Crystal, Symmetry, Functional, Volume [Å^3/atom]
MnNiAgGa, #99, GGA-PBE, 14.1
Cd5S4Se, #160, Stillinger-Weber (force field), 25.4